Calculated properties

Formula	System	Functional	Remark	Result
amorphous HfO2	reaction Hf-O + CH3OH → Hf-OCH3 + H-O of one molecule with one Hf-O bond, at one 2.12 Å bond picked as typical, with the attacked Hf bonded to 6 O, and the leaving O to 4 Hf at angles of 89°, 102° and 137° to the bond	rev-vdW-DF2 on r2SCAN+rVV10 geometries	the same calculation in r2SCAN+rVV10 missed its lab check on reaction energies; a learned potential made the glass; other bonds change too; the search is unsure in glasses with a metal; the molecule falls apart with no barrier	energy of reaction from the separated gas molecule and glass, negative when energetically favored 3.73 eV
amorphous InGaZnO4 of low density (5.24 g/cm³)	O atom (bonded to 1 Ga and 3 Zn; 3.07 Å from the defect) at an O vacancy holding two H (charge +2; as one H on metal and a hydroxyl; the missing O was bonded to 2 In and 2 Zn; nearest metals Zn at 1.9 Å, Zn at 2.0 Å, In at 2.3 Å, In at 2.7 Å and Ga at 3.5 Å)	HSE06 on r2SCAN geometries	such values missed their lab check; a learned potential made the glass; the sign means little, as η is near 1	C_Q(¹⁷O) 3.14 MHz
hydroxylated α-cristobalite SiO2(101) with 4.9 single silanols per nm²	reaction O-SiCl3* + NH3 → O-SiCl2(NH2)* + HCl (co-reactant's ligand exchange; following O-H* + SiCl4 → O-SiCl3* + HCl; the grafted Si is bonded to one O of the surface), A = 1.63 nm² per surface cell	transition-state theory on HSE06-D3(BJ)//r2SCAN+rVV10	r2SCAN+rVV10 missed its lab check on barriers; the products lie above the transition state	log10[k(300 °C)/s⁻¹], starting from the adsorbed state 7.8; log10[k(400 °C)/s⁻¹], starting from the adsorbed state 8.6
the reaction cyclo[CH(CH(CH3)2)CH2CH2CH(CH3)CH2CH2]* → cyclo[C(CH(CH3)2)CH2CH2CH(CH3)CH2CH2]* + H* on Ru(10-11)	-	RPBE//rev-vdW-DF2	a lower path, on which other bonds change too, may exist	transition-state level on the energy profile, with the gas-phase reactant as zero 2.19 eV